DFT results

We ran r²SCAN+rVV10 on the reaction Zr-O-H* + Hf(NMe2)4 → Zr-O-Hf(NMe2)3* + HNMe2 (next cycle's ligand exchange; following O-H* + ZrCl4 → O-ZrCl3* + HCl and then O-ZrCl3* + H2O → O-ZrCl2(OH)* + HCl and then O-ZrCl2(OH)* + H2O → O-ZrCl(OH)2* + HCl and then O-ZrCl(OH)2* + H2O → O-Zr(OH)3* + HCl; the grafted Zr is bonded to one O and one OH of the surface) on SiO₂(101) surface (α-cristobalite) bearing 4.9 OH/nm² as single silanols (surface cell area 1.63 nm²) (remark: not checked against measurements) and found that its adsorption energy of the reactant before it reacts (negative values mean binding) is -2.11 eV, its E(separated products) − E(separated reactants) is -1.51 eV, its best-site reaction energy including product desorption, from separated reactants to separated products (best of the sites found) is -1.74 eV, its pre-desorption reaction energy, from separated reactants to adsorbed products is -2.98 eV and its energy cost of desorbing the gaseous product from the surface is 1.47 eV.